DFT results

monoclinic ZrO2 in P21/c, Si on Zr's site next to Si on Zr's site, charge -1, spin 1/2, about C1 symmetry, nucleus: Zr with 7 O at 2.03 to 2.31 Å, 5.79 Å from the atom with the most spin | HSE06 (remark: hardly checked against measurements for such a metal; this charge is never the stable one; much of the isotropic part may be the PAW potential's error; the isotropic part is numerically unsure by about 3 MHz; the orbital term is left out, and may be large; the isotropic part lacks core polarization) | principal ⁹¹Zr hyperfine value (smallest in size): -7.87 MHz | principal ⁹¹Zr hyperfine value (middle in size): -9.29 MHz | principal ⁹¹Zr hyperfine value (largest in size): -9.85 MHz